Simulation summary

r²SCAN gives Tl3BSe3 (P21/m, no. 11) a G-modulus of 5 GPa and a modulus of elasticity of 15 GPa.
r²SCAN predicts that magnesium platinum germanide (Mg2Pt5Ge) (Cmmm, no. 65) has a G-modulus of 78 GPa and a modulus of elasticity of 205 GPa.
r2SCAN+rVV10 gives Na2PdF5 (C2/m) a G-modulus of 13 GPa and a modulus of elasticity of 36 GPa.
r2SCAN+rVV10 predicts that A15 V3Ir (Pm-3n) has a G-modulus of 138 GPa and a modulus of elasticity of 352 GPa.
r2SCAN+rVV10 gives Ga3SiCN3 (P3m1) a G-modulus of 131 GPa and a modulus of elasticity of 325 GPa.
r²SCAN gives YTa(AsO4)2(SeO4) (Cc, no. 9) a G-modulus of 23 GPa and a modulus of elasticity of 59 GPa.
r²SCAN predicts that Ca2SiSe4 (Pnma) has a G-modulus of 17 GPa and a modulus of elasticity of 44 GPa.
r2SCAN+rVV10 gives raspite (PbWO4) (P21/c, no. 14) a G-modulus of 31 GPa and a modulus of elasticity of 80 GPa.
r2SCAN+rVV10 gives barium indium phosphide (Ba3In2P4) (C2/c, no. 15) a G-modulus of 24 GPa and a modulus of elasticity of 61 GPa.
r2SCAN+rVV10 predicts that Sr2SiSe4 (P21/c) has a G-modulus of 18 GPa and a modulus of elasticity of 46 GPa.
r2SCAN+rVV10 gives Mg3ZrCd4 (P4/mmm) a G-modulus of 33 GPa and a modulus of elasticity of 85 GPa.
r²SCAN predicts that B2 MgAu (Pm-3m, no. 221) has a G-modulus of 33 GPa and a modulus of elasticity of 90 GPa.